DFT results

With HSE06 on r2SCAN+rVV10 geometries, we obtain for monolayer WS2 on a polar monolayer of CuBiP2S6 (2×2 on 1×1 cells, the polar layer strained to fit, the polar layer's dipole away from WS2, which lies on its side without the Cu) (remark: not checked against measurements) a WS$_{2}$ VBM vs. vacuum below the polar layer of -5.800 eV, a ΔE$_{C}$ (WS$_{2}$ − polar layer) of 0.158 eV and a lowest conduction-band energy of WS$_{2}$ referred to the vacuum on the polar-layer side of the heterostructure of -3.507 eV.